## Cs₃Cl₂Br [P-6m2]
PET-MAD-S 1.6 (machine-learned potential) results
elastic constant C44: 8.57 GPa

## SnGe4SeTe4 [Cm], -2% biaxial strain in the (100) plane
DFT-LDA results
remark: doubtful: the gap is so narrow that the bands may be inverted
hole mass (harmonic mean over directions): 0.180 m_e

## Zn2NCl [P3m1], +1% biaxial strain in the (0001) plane
PET-MAD-S 1.6+D3(BJ) (machine-learned potential) results
volume: 16.4 Å³/atom

## CsLiH4SO5 [Cm], +3% biaxial strain in the (001) plane, other dimensions held
GGA-PBE results
static dielectric constant: 7.7